First-principles data

crystal & space group & theory & density of electronic states at ε$_{F}$ [per eV per atom] \\
\hline
Cu3Au-type Pb$_{3}$Na & - & r2SCAN & 0.63 \\
Pd$_{3}$Zr$_{2}$Mg & P$\bar{3}$m1 & r2SCAN & 0.74 \\
GaAu$_{6}$Sr$_{2}$ & Fm$\bar{3}$m & r2SCAN & 0.27 \\
CeAgAl$_{3}$ & I4mm, tetragonal & r2SCAN & 0.29 \\